Simulation summary

compound, space group, functional, result
Fe1 Hf4 Pt1, #124, PET-OMat-S (machine-learned potential), shear modulus (VRH average) 31.95 GPa; isotropic Young's modulus in the Voigt–Reuss–Hill (VRH) scheme 88.96 GPa; second-order elastic constant C11 200.2 GPa; second-order elastic constant C12 155.6 GPa; second-order elastic constant C13 80.23 GPa; second-order elastic constant C33 212.2 GPa
Ga4 Pt3 Sr1, #123, PET-OMat-S (machine-learned potential), shear modulus (VRH average) 21.19 GPa; isotropic Young's modulus in the Voigt–Reuss–Hill (VRH) scheme 59.04 GPa; second-order elastic constant C11 120.8 GPa; second-order elastic constant C12 69.44 GPa; second-order elastic constant C13 82.77 GPa; second-order elastic constant C33 117.6 GPa
ordered Cd₀.₂₅Zn₀.₇₅Se₀.₇₅Te₀.₂₅, #160, PET-OMAD-S (machine-learned potential), shear modulus (VRH average) 23.23 GPa; isotropic Young's modulus in the Voigt–Reuss–Hill (VRH) scheme 61.17 GPa; second-order elastic constant C11 93.61 GPa; second-order elastic constant C12 40.96 GPa; second-order elastic constant C13 33.42 GPa; second-order elastic constant C33 98.04 GPa
Ba2Y2Ge2O, I4/mmm, GGA-PBEsol, shear modulus (VRH average) 32.78 GPa; isotropic Young's modulus in the Voigt–Reuss–Hill (VRH) scheme 80.08 GPa; second-order elastic constant C11 118.0 GPa; second-order elastic constant C12 40.73 GPa; second-order elastic constant C13 17.54 GPa; second-order elastic constant C33 67.82 GPa
Br6 Ge1 Sn2, #162, rev-vdW-DF2, shear modulus (VRH average) 7.67 GPa; isotropic Young's modulus in the Voigt–Reuss–Hill (VRH) scheme 19.92 GPa; second-order elastic constant C11 34.86 GPa; second-order elastic constant C12 12.36 GPa; second-order elastic constant C13 10.07 GPa; second-order elastic constant C33 20.03 GPa
Mg3Si2, P4/mbm, PET-OMAD-S (machine-learned potential), shear modulus (VRH average) 29.37 GPa; isotropic Young's modulus in the Voigt–Reuss–Hill (VRH) scheme 75.62 GPa; second-order elastic constant C11 99.97 GPa; second-order elastic constant C12 49.51 GPa; second-order elastic constant C13 36.95 GPa; second-order elastic constant C33 89.53 GPa
Hf5S8Se2, C2/m, PET-MAD-S 1.6+D3(BJ) (machine-learned potential), shear modulus (VRH average) 23.02 GPa; isotropic Young's modulus in the Voigt–Reuss–Hill (VRH) scheme 56.60 GPa; polycrystalline Poisson's ratio ν (Hill average) 0.229
ordered K₂PdTe₁.₅Se₀.₅, #8, r²SCAN, "shear modulus (VRH average) 6.09 GPa; isotropic Young's modulus in the Voigt–Reuss–Hill (VRH) scheme 16.91 GPa; E_mix (ref. K₂PdSe₂ and K₂PdTe₂, both Cmc21) 10.45 meV per atom; polycrystalline Poisson's ratio ν (Hill average) 0.388; longitudinal wave speed c_L in a polycrystal 2.793 km s⁻¹; isotropic aggregate V_S 1.195 km s⁻¹"
Cu1 Pt1 Zn3, #15, PET-OMat-S (machine-learned potential), shear modulus (VRH average) 34.26 GPa; isotropic Young's modulus in the Voigt–Reuss–Hill (VRH) scheme 94.08 GPa; polycrystalline Poisson's ratio ν (Hill average) 0.373; longitudinal wave speed c_L in a polycrystal 3.963 km s⁻¹; isotropic aggregate V_S 1.783 km s⁻¹; Debye temperature derived from elastic moduli 248.3 K
Ti2Si3C5, Cm, PET-OMat-S (machine-learned potential), shear modulus (VRH average) 78.40 GPa; isotropic Young's modulus in the Voigt–Reuss–Hill (VRH) scheme 205.6 GPa; polycrystalline Poisson's ratio ν (Hill average) 0.311; longitudinal wave speed c_L in a polycrystal 9.130 km s⁻¹; isotropic aggregate V_S 4.781 km s⁻¹; Debye temperature derived from elastic moduli 702.9 K
Co2 Fe2 Mn1, #2, MEAM (force field), "shear modulus (VRH average) 65.68 GPa; isotropic Young's modulus in the Voigt–Reuss–Hill (VRH) scheme 176.7 GPa; ω_max(Γ) of the simulation cell 299.2 cm^-1; E_mix (ref. MnFe₄ and MnCo₄, both C2/m) -56.97 meV per atom; polycrystalline Poisson's ratio ν (Hill average) 0.345; longitudinal wave speed c_L in a polycrystal 5.837 km s⁻¹"
As1 Sc2 Se1, #194, PET-OMAD-S (machine-learned potential), shear modulus (VRH average) 50.84 GPa; isotropic Young's modulus in the Voigt–Reuss–Hill (VRH) scheme 127.0 GPa; second-order elastic constant C11 132.5 GPa; second-order elastic constant C12 51.93 GPa; second-order elastic constant C13 60.05 GPa; second-order elastic constant C33 153.9 GPa
As2 In4 N1 P1, #25, GFN1-xTB (tight binding), shear modulus (VRH average) 10.83 GPa; isotropic Young's modulus in the Voigt–Reuss–Hill (VRH) scheme 30.55 GPa; polycrystalline Poisson's ratio ν (Hill average) 0.410; empirical-model Hv 1.636 GPa; longitudinal wave speed c_L in a polycrystal 3.549 km s⁻¹; isotropic aggregate V_S 1.387 km s⁻¹
Na2AgCl3, C2/m, r²SCAN, shear modulus (VRH average) 14.41 GPa; isotropic Young's modulus in the Voigt–Reuss–Hill (VRH) scheme 37.93 GPa; polycrystalline Poisson's ratio ν (Hill average) 0.316; longitudinal wave speed c_L in a polycrystal 4.023 km s⁻¹; isotropic aggregate V_S 2.086 km s⁻¹; Debye temperature derived from elastic moduli 249.0 K
Hg2 Mg1 Te6 Zn3, #8, SevenNet-0 (machine-learned potential), shear modulus (VRH average) 11.32 GPa; isotropic Young's modulus in the Voigt–Reuss–Hill (VRH) scheme 30.88 GPa; polycrystalline Poisson's ratio ν (Hill average) 0.364
ordered Mg₀.₂₅Cd₀.₂₅Hg₀.₅Te₀.₁₂₅Se₀.₈₇₅, #107, PET-OMat-S (machine-learned potential), shear modulus (VRH average) 21.63 GPa; isotropic Young's modulus in the Voigt–Reuss–Hill (VRH) scheme 56.75 GPa; ω_max(Γ) of the simulation cell 235.5 cm^-1; polycrystalline Poisson's ratio ν (Hill average) 0.312; longitudinal wave speed c_L in a polycrystal 3.250 km s⁻¹; isotropic aggregate V_S 1.699 km s⁻¹